BaTiO3/CaTiO3 superlattice (perovskite structure, (111) orientation), alternating 3 and 1 cation layers, zero stress, P1, pseudocubic a ≤ b ≤ c, monodomain at 0 K, clamped / GGA-PBEsol (remark: the same calculation in r2SCAN+rVV10 missed its lab check; the cell is polar, so this may be a frozen ferroelectric's response) / lowest eigenvalue of ε(0) 25.2 / second-largest eigenvalue of the total (electronic + ionic) dielectric tensor 145 / maximum principal static relative permittivity 264
perovskite BaZrO3 with 2 Ga for Zr and 1 O vacancy in 8 formula units, lowest arrangement found, stress-free, space group Amm2, pseudocubic axes a ≤ b ≤ c, single domain at 0 K and fixed strain / GGA-PBEsol (remark: the same calculation in r2SCAN+rVV10 missed its lab check) / lowest eigenvalue of ε(0) 37.1 / second-largest eigenvalue of the total (electronic + ionic) dielectric tensor 39.4 / maximum principal static relative permittivity 51.2
SrZrO3 (perovskite, 8 f.u.) with 1 Zn-for-Zr and 2 Nb-for-Zr substitutions, minimum-energy arrangement found, unstressed, SG P-1, axes of the pseudocubic cell labeled a ≤ b ≤ c, single domain, T = 0 K, fixed strain / DFT-LDA (remark: the same calculation in r2SCAN+rVV10 missed its lab check) / lowest eigenvalue of ε(0) 36.1 / second-largest eigenvalue of the total (electronic + ionic) dielectric tensor 39.5 / maximum principal static relative permittivity 51.3
rutile (101) TiO2/ZrO2 SL, 3 then 1 cation planes per repeat, cell relaxed to zero stress and then held fixed, P21/c symmetry, axes referred to ideal rutile, one domain, 0 K / r2SCAN+rVV10 with PBEsol's Born charges and ε∞ (remark: this method missed its lab check; the rutile cell can't hold a distortion that may lower it; undoped rutile TiO2 comes out much too soft) / lowest eigenvalue of ε(0) 116 / second-largest eigenvalue of the total (electronic + ionic) dielectric tensor 241 / maximum principal static relative permittivity 311
CaTiO3-based perovskite alloy with 1 Na on the Ca sublattice and 1 F on the O sublattice per 8 formula units, most favorable arrangement found, cell and ions relaxed, space group Pm, pseudo-cubic axes with a ≤ b ≤ c, monodomain fixed-strain response at 0 K / r2SCAN+rVV10 with PBEsol's Born charges and ε∞ (remark: this method missed its lab check; the perovskite cell's tilts and polarity may come from its cation order; functionals disagree over twofold along one direction; the cell is polar, so this may be a frozen ferroelectric's response; its force constants are noisier than usual; r2SCAN+rVV10 overestimates undoped CaTiO3's permittivity) / lowest eigenvalue of ε(0) 66.5 / second-largest eigenvalue of the total (electronic + ionic) dielectric tensor 204 / maximum principal static relative permittivity 222
LaLuO3 with the perovskite structure, single-domain (111) film, +2% epitaxial strain, P21/c phase, pseudocubic setting a ≤ b ≤ c, T = 0 K, fixed strain / r2SCAN+rVV10 with PBEsol's Born charges and ε∞ (remark: not checked against measurements) / lowest eigenvalue of ε(0) 26.8 / second-largest eigenvalue of the total (electronic + ionic) dielectric tensor 29.9 / maximum principal static relative permittivity 34.8
perovskite SrTiO3 with 4 Ba for Sr in 8 formula units, one quasi-random cell, (110) film at 0% biaxial strain, space group Cc, pseudocubic axes a ≤ b, single domain at 0 K and fixed strain / GGA-PBEsol (remark: the same calculation in r2SCAN+rVV10 missed its lab check; functionals disagree over twofold along one direction; for one orientation of the dopants; the cell is polar, so this may be a frozen ferroelectric's response; omits the quantum motion that keeps real SrTiO3 non-polar) / lowest eigenvalue of ε(0) 62.0 / second-largest eigenvalue of the total (electronic + ionic) dielectric tensor 132 / maximum principal static relative permittivity 133
perovskite SrZrO3 with 1 Sc for Zr and 1 interstitial H in 8 formula units, lowest arrangement found, stress-free, space group P1, pseudocubic axes a ≤ b ≤ c, single domain at 0 K and fixed strain / GGA-PBEsol (remark: the same calculation in r2SCAN+rVV10 missed its lab check; the cell is polar, so this may be a frozen ferroelectric's response) / lowest eigenvalue of ε(0) 29.9 / second-largest eigenvalue of the total (electronic + ionic) dielectric tensor 33.6 / maximum principal static relative permittivity 39.6
rutile (101) TiO2/SnO2 SL, 1 and 3 cation planes in turn, stress-free, space group Pc, the ideal rutile cell's axes, single domain at 0 K and fixed strain / r2SCAN+rVV10 with PBEsol's Born charges and ε∞ (remark: this method missed its lab check; undoped rutile TiO2 comes out much too soft) / lowest eigenvalue of ε(0) 14.4 / second-largest eigenvalue of the total (electronic + ionic) dielectric tensor 25.4 / maximum principal static relative permittivity 32.6
CaTiO3-based perovskite alloy with 1 Na on the Ca sublattice and 1 Nb on the Ti sublattice per 8 formula units, monodomain at 0 K and constant strain, one unstressed quasi-random configuration, SG P1, pseudocubic lattice parameters a ≤ b ≤ c / GGA-PBEsol (remark: the same calculation in r2SCAN+rVV10 missed its lab check; the perovskite cell's tilts and polarity may come from its cation order; the cell is polar, so this may be a frozen ferroelectric's response; r2SCAN+rVV10 overestimates undoped CaTiO3's permittivity) / lowest eigenvalue of ε(0) 82.1 / second-largest eigenvalue of the total (electronic + ionic) dielectric tensor 186 / maximum principal static relative permittivity 375
SrTiO3-based perovskite alloy with 4 Ba on the Sr sublattice and 4 Zr on the Ti sublattice per 8 formula units, monodomain at 0 K and constant strain, one unstressed quasi-random configuration, SG P1, pseudocubic lattice parameters a ≤ b ≤ c / r2SCAN+rVV10 with PBEsol's Born charges and ε∞ (remark: this method missed its lab check; the cell is polar, so this may be a frozen ferroelectric's response; omits the quantum motion that keeps real SrTiO3 non-polar) / lowest eigenvalue of ε(0) 55.6 / second-largest eigenvalue of the total (electronic + ionic) dielectric tensor 58.2 / maximum principal static relative permittivity 68.7
anatase TiO2 co-doped with 1 Y and 1 P on Ti sites per 16 formula units, most stable ordering found, relaxed to zero stress, space group Pm, a ≤ b in the parent anatase cell, single domain at 0 K, clamped lattice / GGA-PBEsol (remark: the same calculation in r2SCAN+rVV10 missed its lab check; the cell is polar, so this may be a frozen ferroelectric's response) / lowest eigenvalue of ε(0) 24.2 / second-largest eigenvalue of the total (electronic + ionic) dielectric tensor 56.0 / maximum principal static relative permittivity 88.3
perovskite SrZrO3 with 6 Sn for Zr in 8 formula units, one quasi-random cell, stress-free, space group P21/m, pseudocubic axes a ≤ b ≤ c, single domain at 0 K and fixed strain / GGA-PBEsol (remark: the same calculation in r2SCAN+rVV10 missed its lab check) / lowest eigenvalue of ε(0) 17.9 / second-largest eigenvalue of the total (electronic + ionic) dielectric tensor 20.4 / maximum principal static relative permittivity 21.5
anatase TiO2 with 1 La for Ti and 1 V for Ti in 16 formula units, lowest arrangement found, stress-free, space group P1, the ideal anatase cell's axes a ≤ b, single domain at 0 K and fixed strain / GGA-PBEsol (remark: the same calculation in r2SCAN+rVV10 missed its lab check; the cell is polar, so this may be a frozen ferroelectric's response) / lowest eigenvalue of ε(0) 30.7 / second-largest eigenvalue of the total (electronic + ionic) dielectric tensor 49.0 / maximum principal static relative permittivity 55.4
CaTiO3-based perovskite alloy with 1 La on the Ca sublattice and 1 Sc on the Ti sublattice per 8 formula units, monodomain at 0 K and constant strain, one unstressed quasi-random configuration, SG P1, pseudocubic lattice parameters a ≤ b ≤ c / r2SCAN+rVV10 with PBEsol's Born charges and ε∞ (remark: this method missed its lab check; the perovskite cell's tilts and polarity may come from its cation order; a very soft mode makes the permittivity uncertain along one axis; functionals disagree on how polar it is; the cell is polar, so this may be a frozen ferroelectric's response; r2SCAN+rVV10 overestimates undoped CaTiO3's permittivity) / lowest eigenvalue of ε(0) 133 / second-largest eigenvalue of the total (electronic + ionic) dielectric tensor 177 / maximum principal static relative permittivity 650
Na-substituted CaTiO3 perovskite (2 Na replacing Ca, 1 O vacancy, 8-f.u. cell), most favorable arrangement found, cell and ions relaxed, space group P1, pseudo-cubic axes with a ≤ b ≤ c, monodomain fixed-strain response at 0 K / GGA-PBEsol (remark: the same calculation in r2SCAN+rVV10 missed its lab check; the perovskite cell's tilts and polarity may come from its cation order; the cell is polar, so this may be a frozen ferroelectric's response; r2SCAN+rVV10 overestimates undoped CaTiO3's permittivity) / lowest eigenvalue of ε(0) 55.4 / second-largest eigenvalue of the total (electronic + ionic) dielectric tensor 97.6 / maximum principal static relative permittivity 131
SrHfO3 (perovskite, 8 f.u.) with 1 La-for-Sr and 1 Na-for-Sr substitutions, most favorable arrangement found, cell and ions relaxed, space group Pm, pseudo-cubic axes with a ≤ b ≤ c, monodomain fixed-strain response at 0 K / DFT-LDA (remark: the same calculation in r2SCAN+rVV10 missed its lab check) / lowest eigenvalue of ε(0) 25.5 / second-largest eigenvalue of the total (electronic + ionic) dielectric tensor 27.8 / maximum principal static relative permittivity 31.5
SrZrO3-based perovskite alloy with 1 Mg on the Zr sublattice and 2 La on the Sr sublattice per 8 formula units, most favorable arrangement found, cell and ions relaxed, space group P1, pseudo-cubic axes with a ≤ b ≤ c, monodomain fixed-strain response at 0 K / r2SCAN+rVV10 with PBEsol's Born charges and ε∞ (remark: this method missed its lab check; the cell is polar, so this may be a frozen ferroelectric's response) / lowest eigenvalue of ε(0) 29.6 / second-largest eigenvalue of the total (electronic + ionic) dielectric tensor 29.9 / maximum principal static relative permittivity 34.7
8-formula-unit perovskite BaZrO3 cell containing 1 Al in place of Zr and 1 H on interstitial sites, most favorable arrangement found, cell and ions relaxed, space group Pm, pseudo-cubic axes with a ≤ b ≤ c, monodomain fixed-strain response at 0 K / r2SCAN+rVV10 with PBEsol's Born charges and ε∞ (remark: this method missed its lab check; functionals disagree on whether it's polar; its symmetry isn't settled) / lowest eigenvalue of ε(0) 39.9 / second-largest eigenvalue of the total (electronic + ionic) dielectric tensor 43.2 / maximum principal static relative permittivity 43.7
a (001) superlattice of perovskite SrTiO3 and CaTiO3, 1 and 3 cation planes in turn, stress-free, space group Pmc21, pseudocubic axes a ≤ b, single domain at 0 K and fixed strain / DFT-LDA (remark: the same calculation in r2SCAN+rVV10 missed its lab check; functionals disagree over twofold along one direction; the cell is polar, so this may be a frozen ferroelectric's response; omits the quantum motion that keeps real SrTiO3 non-polar) / lowest eigenvalue of ε(0) 199 / second-largest eigenvalue of the total (electronic + ionic) dielectric tensor 211 / maximum principal static relative permittivity 340